Computed values

RbCrVS3 in P21/m; r2SCAN shifted to the HSE06 gap; long-wavelength limit of the optical refractive index n∞: 3.12; electronic part of the relative permittivity (εel): 9.76; optical anisotropy Δn in the long-wavelength limit: 1.130; birefringence at 589 nm: 0.603; optical absorption edge at 1 μm⁻¹ (direct transitions only): 1.02 eV; calculated absorption onset relative to the band gap: 0.79 eV